Computed values

## Nb7TaSr16O24N8 (Amm2)
G0W0 with spin-orbit coupling results
calculated band gap: 1.82 eV

## (111)-oriented VMgO3 surface (Cmcm)
DFT (r2SCAN) results
remark: on (111), O next to V, H to O
energy of H2O's fragments side by side in the try's functional: -1.33 eV

## ordered W0.5Mo0.5Si2 (P4/mmm)
DFT (r2SCAN) results
volume: 13.4 Å³ per atom

## (001)-oriented AlAgCa2 surface (Cmcm), slab: large
DFT (r2SCAN) results
adsorption energy of F by r2SCAN: -3.105 eV

## (201)-oriented ReTi2B2 surface (P4/mbm)
DFT (r2SCAN) results
remark: on (201), next to Re and Ti
energy of H2's fragments side by side in r2SCAN: -2.65 eV

## AlGaFe (P4/nmm)
DFT (r2SCAN) results
calculated band gap: 0.00 eV

## TiCd2O4 (Fd-3m)
DFT (r2SCAN) results
density: 6.15 g/cm³
energy above competing phases: 50 meV/atom
cohesive energy: 4.71 eV/atom

## (110)-oriented Ir5Sc3Si2 surface (P4/mbm)
DFT (r2SCAN) results
surface energy: 2.03 J/m²

## ordered NiGe0.125Si0.875 (P-1), B in an interstitial position
DFT (r2SCAN) results
volume that one added B atom takes up: 5.3 Å³
change of the cell's net moment with one B atom added: 0.00 μB

## Cu2SrSiS4 (P3121)
hybrid DFT (HSE06) results
formation energy: -1.08 eV per atom

## PdTaTe5 (Cmcm)
r²SCAN+rVV10 results
formation energy: -0.36 eV per atom

## antiperovskite SnCa3N
DFT (r2SCAN) results
largest atomic moment: 0.20 μB
magnetisation: 0.04 T
size of the spin polarisation at Fermi level: 34 %
lead of parallel spins over the best other order: 7 meV per magnetic atom

## (120)-oriented MgCu2SiSe3S surface (Pmn21)
DFT (r2SCAN) results
surface energy: 0.28 J/m²

## (110)-oriented antiperovskite InY3C surface
DFT (r2SCAN) results
surface energy: 1.40 J/m²

## (010)-oriented CsSb2F7 surface (C2/c)
DFT (r2SCAN) results
surface energy: 0.15 J/m²

## (111)-oriented IrCo3 surface (Pm-3m)
DFT (r2SCAN) results
work function: 5.15 eV